Computed values

L10 PdZn(001) surface (outermost layer a half layer of Zn, subsurface Pd) was studied in r²SCAN, where its work function equals 4.09 eV.
Li$_{2}$SnSe$_{3}$(11$\bar{1}$) surface (space group Cc) (outermost layer 2 Se, subsurface 2 Li, from the bulk band edges) was studied in r2SCAN+rVV10, where its electron affinity equals 4.33 eV.
An O self-interstitial ($\mathrm{O_{i}}$) in Rb$_{4}$ThMo$_{4}$O$_{16}$ (space group C2/c) was studied in r2SCAN with HSE06 band edges (remark: further charges may be stable), where its zero phonon line (hole capture at charge -2) equals 2.86 eV, its relaxation energy (hole capture at charge -2) equals 1.34 eV, its mean phonon energy (hole capture at charge -2) equals 45 meV, its lower bound on the Huang Rhys factor (hole capture at charge -2) equals 29.6, its classical barrier to nonradiative capture (hole capture at charge -2) equals 0.43 eV and its emission peak if radiative (hole capture at charge -2) equals 1.52 eV.
A La self-interstitial ($\mathrm{La_{i}}$) in perovskite LaTmO$_{3}$ was studied in HSE06 (remark: further charges may be stable; 4f levels left out), where its transition level above valence band (-1/-3) equals 5.74 eV and its transition level below conduction band (-1/-3) equals 0.71 eV.
Within r²SCAN, the (110) surface of CCTO (CCTO) (outermost layer 2 O, subsurface O, from the bulk band edges) is found to have an ionization potential of 6.33 eV.
Within r2SCAN+rVV10 with HSE06 band edges, interstitial Cl in Rb2PtCl6 (space group Fm-3m) is found to have a zero phonon line (electron capture at charge 0) of 1.83 eV and a relaxation energy (electron capture at charge 0) of 2.04 eV.
The (116) surface of AgIn2SbTe2 (space group I-4m2) (ending in AgIn2SbTe2 over AgIn2SbTe2) was studied in r2SCAN+rVV10, where its outer atoms move out from slab middle (In) equals -0.63 Å, its outer atoms move out from slab middle (Ag) equals -0.69 Å and its outer atoms move out from slab middle (Sb) equals 0.28 Å.
Within r²SCAN, Ti$_{7}$WN$_{8}$(100) surface (space group Fm$\bar{3}$m) (outermost layer Ti$_{3}$WN$_{4}$, subsurface Ti$_{4}$N$_{4}$) is found to have a work function of 2.91 eV.
Within r2SCAN with HSE06 band edges, a Bi vacancy defect (VBi) in Bi$_{2}$ZnZrO$_{6}$ (space group R3) (under growth conditions most conducive to the defect, on the 3a site at (0, 0, 0)) is found to have a formation energy with Fermi level in mid gap of 0.45 eV.
Mg$_{3}$Si$_{6}$P$_{8}$ (space group P4$_{3}$32) was studied in r2SCAN with HSE06 band edges, where its p type limit above valence band equals 0.77 eV and its n type limit below conduction band equals 0.26 eV.
An Al atom occupying a Ge lattice site (AlGe) in AgCuGeSe$_{3}$ (space group Cc) (under the most favorable growth conditions for the defect) was studied in r2SCAN with HSE06 band edges, where its formation energy with Fermi level in mid gap equals 0.54 eV.
Within r2SCAN with HSE06 band edges, an O self-interstitial ($\mathrm{O_{i}}$) in tetragonal yttrium tantalate (space group I4$_{1}$/a) is found to have a unpaired electrons (charge +2) of 0.00, a unpaired electrons (charge +1) of 1, a unpaired electrons (charge 0) of 0.00 and a unpaired electrons (charge -2) of 0.00.